Computed values

| Formula | Symmetry | System | Theory | Remark | Result |
|---|---|---|---|---|---|
| MgMnSiO4 | Pnma | - | r2SCAN+U with independent particles and r2SCAN+U's gap, at 589 nm | - | optical birefringence at λ = 589 nm (provided ħω is below the direct bandgap) 0.006; index of refraction at λ = 589 nm (if hν is below the direct bandgap) 1.77 |
| cubic ordered InSb0.75P0.25 | P-43m, No. 215 | - | r2SCAN+rVV10 | - | phonon thermal conductivity κ_ph in the direction where it is highest, from the Boltzmann equation with r2SCAN at 300 K 10.31 W/(m K) |
| tetragonal Ni8Fe | I4/mmm, No. 139 | - | r2SCAN | - | width of the photon-energy interval showing hyperbolic behaviour 0.00 eV; C*_ab 1; L* colour parameter 86.2; red–green coordinate a* -1; CIELAB yellow-blue coordinate b* 0.0; minimum plasma energy over polarizations 6.49 eV |
| rhombohedral CuGeAsTe | R3m, No. 160 | temperature: 300, mass of: Te, mass: 79.0 | Boltzmann equation in the hybrid HSE06, with Te's mass set to 79 | without scattering by electrons; metallic, and in good metals electrons carry most of the heat; the lattice part leaves out scattering by electrons, so may be too high | lattice thermal conductivity along the b axis at 300 K from the Boltzmann transport equation in HSE06 with the atomic mass of one element changed 12.06 W/(m K); c-axis κ_L at 300 K (HSE06, phonon BTE, one element's mass modified) 10.71 W/(m K) |